First-principles data

With GGA-PBEsol, we obtain for ZnGa₄As₄S in R3m a lowest optical phonon at the zone centre (negative if imaginary) of 42.29 cm⁻¹, a mean lattice thermal conductivity at 300 K of 19.77 W/(m K), a lattice thermal conductivity across the c axis at 300 K of 21.23 W/(m K) and a mean lattice thermal conductivity at 300 K with a single isotope of each element of 20.13 W/(m K).
Calculations on CoPtCu10 in C2/m (at 6 GPa) with MACE-MPA-0 (machine-learned potential) yield a lowest optical phonon at the zone centre (negative if imaginary) of 88.13 cm⁻¹.
Calculations on MoP in Cmcm with PET-MAD-S 1.6 (machine-learned potential) yield a lowest optical phonon at the zone centre (negative if imaginary) of 75.02 cm⁻¹.
Calculations on Nb₂PtAl₃ in Cmmm (under biaxial strain of +2% in the (001) plane) with PET-OMAD-S (machine-learned potential) yield a lowest optical phonon at the zone centre (negative if imaginary) of 90.41 cm⁻¹.